DFT results

NiPO3 (No. 12), nanosheet, 2 layers by LDA (remark: not the ground state) → ionization energy 7.27 eV
Pd5Sr (No. 191), neutral O_{i}, 36-atom cell, Pd-rich by LDA → defect formation energy -1.03 eV
LiNiO2 (I41/amd), (001) surface, 4.2 Å film by PBE → work function Φ 5.36 eV
diruthenium phosphide (Ru2P) (No. 225), Fe_{Ru}, 1 in 16 by PBEsol → a-axis length 5.480 angstrom, average distance from the impurity site to the 4 nearest atoms 2.422 angstrom, relative variation of the volume per atom -0.557 %
Hf3CN2 (No. 11), neutral C_{i}, 24-atom cell by PBEsol → density of states within about 0.4 eV of the Fermi energy 0.213 states/eV per atom
ZnCd4SSe2Te2 (Cm) by Stillinger-Weber (force field) → shear modulus (VRH average) 26.19 GPa, Hill Young's modulus E_H 67.51 GPa, highest Gamma-point phonon wavenumber of the calculated cell 396.5 cm⁻¹, alloy formation enthalpy from the Cm parent compounds Zn5SSe2Te2 and Cd5SSe2Te2 20.25 meV per atom, Poisson's ratio (Voigt–Reuss–Hill average) 0.289, longitudinal sound velocity v_l (polycrystalline) 3.954 km s⁻¹
wurtzite magnesium monoxide (No. 186) by r²SCAN → a-axis length 3.289 angstrom, unit-cell edge length c 5.033 angstrom, calculated density 2.839 g/cc, mean nearest-neighbor separation 1.971 angstrom, minimum nearest-neighbour distance 1.971 angstrom; vs experiment: MgO (Fm-3m): density 3.58 g/cm³ (Irtran 5)
brookite titanium(IV) oxide, (010) face, 13.9 Å film by PBE → γ_surf 0.82 J m⁻²; vs experiment: TiO2 (brookite, Pbca): mean surface energy 1 J/m² (calorimetry)
YPtCu4 (F-43m), neutral Cu-on-Y antisite, 24-atom cell by PBEsol → density of states within about 0.4 eV of the Fermi energy 0.414 states/eV per atom
RuMo (No. 187), (11-20) face, 8.3 Å film by PBE → mean nearest-neighbor separation 2.594 angstrom, film thickness t from the outermost nuclear positions 6.663 angstrom, minimum nearest-neighbour distance 2.554 angstrom
SnGeBi4Te8 (C2/m), sheet, 2 layers by rVV10 → EA 4.56 eV
AlInCu2O4 (No. 164) by PBEsol → static dielectric constant ε_0 9.5
Pt2GeSi (No. 14), (001) face, 3.7 Å film by r2SCAN+rVV10 (remark: doubtful: it includes the strain energy of another functional's geometry) → γ_surf 1.20 J m⁻²
In2AlP3 (P3m1), (11-20) surface, 8.1 Å film by r²SCAN (remark: doubtful: it includes the strain energy of another functional's geometry) → γ_surf 0.76 J m⁻²
wurtzite InP (P63mc), (10-10) surface, 10.7 Å film by r²SCAN → ionization energy 5.36 eV; vs experiment: InP (phase not stated): ionisation energy 5.69 eV (photothreshold)
Ti2IrCo2Al (Amm2) by PBEsol → ΔE_f -0.51 eV/atom
Sn3Ge5 (No. 215) by GFN1-xTB (tight binding) → incompressibility 67 GPa
hcp Al (P63/mmc), (10-10) surface, 14.8 Å film by PBE → work function Φ 4.23 eV; vs experiment: Al (phase not stated): work function 4.28 eV (polycrystal or average over low-index faces)
HfZrSe2S2, sheet by optB88-vdW → ionization energy 5.99 eV
AlZr2 (No. 140) by r²SCAN → density of states within about 0.2 eV of the Fermi energy 1.010 states/eV per atom
MoW2TiSe4Te3S (No. 6) by HSEsol → calculated band gap 0.00 eV
TiNi2Al3 (P-3m1), (10-10) surface, 4.8 Å film by LDA → work function Φ 4.53 eV
TiIrSi2 (Pmn21), (100) surface, 5.9 Å film by PBE → γ_surf 1.38 J m⁻²
niccolite (nickel monoarsenide), (11-20) face, 7.2 Å film by LDA (remark: doubtful: it includes the strain energy of another functional's geometry) → γ_surf 1.28 J m⁻²
ZrO2 (P42/nmc), (101) surface, 14.7 Å film by HSE06 → EA 2.48 eV; vs experiment: ZrO2 (phase not stated): electron affinity 2.5 eV
trigermanium tetranitride (Ge3N4) (No. 220), Ga_{Ge}, 1 in 12 by PBE → ΔE_sub 0.52 eV
Rh2YGe2 (No. 139), Si_{Ge}, 10% Si by r²SCAN → a-axis length 4.102 angstrom, unit-cell edge length c 10.27 angstrom, average distance from the impurity site to the 5 nearest atoms 2.387 angstrom, relative variation of the volume per atom -0.673 %
AlCuCoTi (No. 25) by EAM (force field) (remark: doubtful: it relaxed to a cell whose proportions differ from the given one's by over 8%) → shear modulus (VRH average) 31.93 GPa, Hill Young's modulus E_H 86.78 GPa, Poisson's ratio (Voigt–Reuss–Hill average) 0.359, longitudinal sound velocity v_l (polycrystalline) 5.025 km s⁻¹, transverse sound velocity v_t of the polycrystalline aggregate 2.359 km s⁻¹, θ_D^el 325.9 K
GaIn3N4 (No. 8), (010) face, 6.9 Å film by MACE-MPA-0 (machine-learned potential) → γ_surf 1.25 J m⁻²
Mg4ZnO5 (Immm), (001) surface, 14.8 Å film by LDA → ionization energy 4.89 eV
2H-SnS2 (P-3m1), sheet, 2 layers by LDA → calculated band gap 1.33 eV; vs experiment: SnS2 (P-3m1): band gap 2.27 eV (monolayer)
WO2Br2 (Pmma) by LDA → calculated min. direct gap 0.639 eV